At the r2SCAN+rVV10 level, Cl6 Cr1 Cs2 Sn1 in No. 139 shows a mean atomic volume of 29 Å3/atom.
According to DFT (r2SCAN), H4 In1 Y3 in No. 123 has a heat of formation of -0.8 eV atom⁻¹.
According to DFT (r2SCAN), CaSeBr in P21/c has a calculated Kane energy at the minimum direct band gap of 7.07 eV.
According to DFT (r2SCAN), ordered Rb₀.₇₅K₀.₂₅Te in No. 187 has a calculated Kane energy at the minimum direct band gap of 0.00 eV.
According to hybrid DFT (HSE06), Cu1 Ga1 Te3 Zn1 in No. 20 has a mean atomic volume of 28 Å3/atom.
According to HSE06+D3, YSbBr6 in P-31m has a heat of formation of -1.3 eV atom⁻¹.
At the r2SCAN, from the optical spectrum level, MgAuIn in P-62m shows an intraband plasma energy ħω_p of 6.55 eV.
According to optB86b-vdW, HgF in I4/mmm has a heat of formation of -1.2 eV atom⁻¹. Experimentally, it has a formation enthalpy of -485 kJ/mol for Hg2F2 (298 K).
At the DFT (r2SCAN) level, Ag1 F3 Pb1 in No. 161 shows a piezoelectric d coefficient for hydrostatic loading of 10.9 pC/N, a minimum principal piezoelectric strain coefficient for a field along the polar axis of 3.2 pC/N, a largest shear piezoelectric strain constant of 51.0 pC/N and a maximum thickness-shear electromechanical coupling coefficient k² of 17.4 %.
According to hybrid DFT (HSE06), Ge3 Os1 Ru1 in No. 30 has a calculated E_g^dir of 1.14 eV and a calculated energy gap including spin-orbit interaction of 1.11 eV.
At the r2SCAN+rVV10 level, NbSn2 in Fddd shows a net magnetic moment μ of 0.0 μ_B/atom.
According to DFT (r2SCAN), In5 Ir1 La1 in No. 123 has a mean atomic volume of 24 Å3/atom.